Calculations on CaSnSeO6 (space group P312) with DFT (r2SCAN) yield a computed band-gap energy of 3.00 eV.